Calculations on the reaction PH* → P* + H* (decomposition of an adsorbed fragment; the group's H moves to a surface Ge atom that is two bonds from its site) bridging the two atoms of one dimer (Ge and Ge) on otherwise adsorbate-free Ge(001)-(2×1) (2.56 nm² cell) with HSE06-D3(BJ)//r²SCAN+rVV10 (remark: not checked against measurements; other bonds change too; the surface rearranged as it relaxed) yield a reaction energy (negative = exothermic) of 0.72 eV.
Calculations on hydrogen interstitial (H_i) in amorphous In-Si oxide with In:Si = 5:1 (mean over sites) with HISS + transition-state theory with r²SCAN prefactors (remark: a learned potential made the glass; not checked against measurements) yield a log10(k/s⁻¹) for the lowest-barrier proton transfer between O atoms at 100 °C, q = +1 of 3.8, a log10(k/s⁻¹) for the lowest-barrier proton transfer between O atoms at 250 °C, q = +1 of 6.5 and a log10(k/s⁻¹) for the lowest-barrier proton transfer between O atoms at 400 °C, q = +1 of 8.0.